Simulation summary

crystal & space group & method & heat of formation [eV per atom] \\
\hline
Ni2Pd5Te & C2/m & DFT-r2SCAN & -0.1 \\